| Compound | Case | Method | Remark | Result |
|---|---|---|---|---|
| α-cristobalite SiO2(101) slab bearing 4.9 single silanols (≡Si-OH) per square nanometer of surface | band of the symmetric C-H stretch of CH3 bonded to In (2 modes per cell) at the reacting site after the step O-SiMe3* + InMe3 → O-InMe2* + SiMe4 (earlier: SiMe3(NMe2) binds at O-H and loses NMe2 as HNMe2), simulation cell of 1.6 nm² | DFT-PBEsol | not checked against measurements; another conformer than in r2SCAN+rVV10; the product may have lower forms; rough, from few k-points | infrared intensity (per cell, summed over both in-plane directions) 8.9 km/mol |
| bare molybdenum (110) substrate | band of the O-C stretch of CH3 bonded to O (one mode per cell) at the reacting site before the step OMe* + H* → MeOH (earlier: MeOH dissociates at a bond to H), simulation cell of 1.1 nm² | r2SCAN+rVV10 | not checked against measurements | infrared intensity (per cell, field normal to the surface) 50 km/mol |
| β-Si3N4(0001) with 6.0 NH2/nm² and 6.0 NH/nm² | band of the antisymmetric N-H stretch of weakly hydrogen-bonded NH2 bonded to Si (one mode per cell) at the reacting site after the step N-H* + Hf(NMe2)4 → N-Hf(NMe2)3* + HNMe2, simulation cell of 1.5 nm² | DFT-PBEsol | not checked against measurements; the product may have lower forms | infrared intensity (per cell, field normal to the surface) 0.4 km/mol |
| bare ruthenium (0001) substrate | band of the C-C stretch of CH bonded to two C and Ru (mixed with the bend of CH bonded to two C and Ru; the 2nd highest in wavenumber of 5 such; 2 modes per cell) at the reacting site after the step RuCp2 → Ru(C5H5)* + C5H5*, simulation cell of 1.0 nm² | rev-vdW-DF2 | not checked against measurements; the product may have lower forms | infrared intensity (per cell, field normal to the surface) 0.0 km/mol |
| GaN(10-10), with one NH2 on each top Ga and one H on each top N | band of the antisymmetric N-H stretch of weakly hydrogen-bonded NH2 bonded to Ga (4 modes per cell) at the reacting site before the step N-H* + HfCl4 → N-HfCl3* + HCl, 1.0 nm² cell | DFT-PBEsol | not checked against measurements | infrared intensity (per cell, field normal to the surface) 0.8 km/mol |
| clean Si(001)-2×1 | band of the symmetric stretch of H bonded to Ge and Si (one mode per cell) at the reacting site after the step Ge2H6(g) → Ge2H5* + H* (at the two atoms of one dimer (bare Ge and bare Ge)), 2.4 nm² cell | DFT-PBEsol | not checked against measurements; the product may have lower forms | infrared intensity (per cell, field normal to the surface) 3.0 km/mol |
| hydroxylated wurtzite ZnO(0001), with 5.6 bridging OH per nm² | band of the rock of CH3 bonded to Si (the 3rd highest in wavenumber of 3 such; one mode per cell) at the reacting site after the step O-H* + SiMe3(NMe2) → O-SiMe3* + HNMe2, 1.1 nm² cell | r2SCAN+rVV10 | not checked against measurements; the slab has an unscreened polarization field; the product may have lower forms | infrared intensity (per cell, field normal to the surface) 0.0 km/mol |
| hydroxylated α-Al2O3(0001), with 15.3 bridging OH per nm² | band of the Hf-O stretch of OH bonded to Hf (one mode per cell) at the reacting site after the step O-H* + O-Hf(OH)3* → (O)2Hf(OH)2* + H2O (earlier: HfCl4 binds at O-H and loses Cl as HCl, then H2O replaces the grafted group's Cl with OH, releasing HCl (three times)), 1.4 nm² cell | DFT-PBEsol | not checked against measurements; the product may have lower forms; rough, from few k-points | infrared intensity (per cell, summed over both in-plane directions) 85 km/mol |
| clean Si0.25Ge0.75(001)-2×1 | band of the Si-H stretch of SiH3 bonded to Si (the higher in wavenumber of 2 such; one mode per cell) at the reacting site after the step Si2H6(g) → Si2H5* + H* (at the two atoms of one dimer (bare Si and bare Si)), simulation cell of 2.5 nm² | rev-vdW-DF2 | not checked against measurements; the product may have lower forms | infrared intensity (per cell, field normal to the surface) 4.0 km/mol |
| bare iridium (111) substrate | band of the symmetric Mo-F stretch of F bonded to Ir and Mo (mixed with the Ir-Mo stretch of Mo bonded to five F and Ir; skeletal bend at Mo bonded to five F and Ir; the lower in wavenumber of 2 such; one mode per cell) at the reacting site after the step MoF6 → MoF5* + F*, simulation cell of 1.0 nm² | DFT-PBEsol | not checked against measurements; the product may have lower forms | infrared intensity (per cell, field normal to the surface) 10 km/mol |
| bare W(110) | band of the symmetric W-N stretch of N bonded to two C and two W (mixed with the motion of the slab's own bonds; one mode per cell) at the reacting site after the step SiMe3(NMe2) → SiMe3* + NMe2*, 1.1 nm² cell | r2SCAN+rVV10 | not checked against measurements; the product may have lower forms | infrared intensity (per cell, field normal to the surface) 1.1 km/mol |
| diamond(100)-(2×1), with one H on each dimer atom | band of the C-H stretch of CH bonded to three C (16 modes per cell), simulation cell of 1.0 nm² | DFT-PBEsol | not checked against measurements | infrared intensity (per cell, field normal to the surface) 130 km/mol |
| Si0.5Ge0.5(100), with OH on each dimer's Si and H on its Ge, on alternate sides of the row | band of the O-H stretch of OH bonded to Si (3 modes per cell) at the reacting site before the step O-H* + HfCl4 → O-HfCl3* + HCl, simulation cell of 1.2 nm² | DFT-PBEsol | not checked against measurements; one random arrangement of the alloy; rough, from few k-points | infrared intensity (per cell, summed over both in-plane directions) 220 km/mol |
| InP(110), clean surface | band of the Mo-Cl stretch of Cl bonded to Mo (one mode per cell) at the reacting site after the step MoO2Cl2 → MoO2Cl* + Cl*, simulation cell of 1.5 nm² | rev-vdW-DF2 | not checked against measurements; the product may have lower forms | infrared intensity (per cell, field normal to the surface) 40 km/mol |
| a-InGaZnO4 terminated by OH at an areal density of 6.9 nm⁻² | band of the symmetric C-H stretch of CH3 bonded to Ga (2 modes per cell) at the reacting site before the step O-GaMe2* + H2O → O-GaMe(OH)* + CH4 (earlier: GaMe3 binds at O-H and loses Me as CH4), simulation cell of 1.2 nm² | rev-vdW-DF2 | not checked against measurements; one small patch, and a learned potential made the glass | infrared intensity (per cell, field normal to the surface) 4.6 km/mol |
| Ge(100)-(2×1), with one H on each dimer atom | band of the symmetric Hf-N stretch of N bonded to two C and Hf (mixed with the rock of CH3 bonded to N; symmetric N-C stretch of CH3 bonded to N; one mode per cell) at the reacting site after the step Ge-H* + Hf(NMe2)4 → Ge-Hf(NMe2)3* + HNMe2, 1.3 nm² cell | DFT-PBEsol | not checked against measurements; the product may have lower forms | infrared intensity (per cell, field normal to the surface) 3.6 km/mol |